| compound | case | functional | remark | reverse activation barrier from the separately adsorbed products [eV] |
|---|---|---|---|---|
| the reaction AlH(CH3)2* → AlH(CH3)* + CH3* on Al/Ir-terminated IrAl(110) precovered with 7.8 CH3 per nm² | 1.02 nm² cell | rev-vdW-DF2 | this method missed its lab check on clean surfaces' barriers; the surface itself rearranges; the layer rearranges into a higher form than its reference, and a lower one may exist; the saddle has no imaginary mode on a rigid slab | 1.34 |